Computed values

Within HSE06, the calcium magnesium carbide CaMg3C6 (Pm, no. 6) is found to have an average nearest-neighbor distance around Mg (CN = 5) of 2.333 angstrom and an average nearest-neighbor distance around Ca (CN = 5) of 2.473 angstrom.